Computed values

α-cristobalite GeO2 in P41212, -0.5% biaxial strain in the (100) plane by DFT-r2SCAN => static relative permittivity 5 [experiment: unstrained GeO2 (phase not stated): static permittivity 7.44 (in the basal plane, 298 K, infrared)]
Al2InB2N5 in Imm2, +3% uniaxial strain along [001], other dimensions held by DFT-HSE06 => frequency of the lowest Γ-point optical mode (negative values denote imaginary frequencies) 133.8 cm-1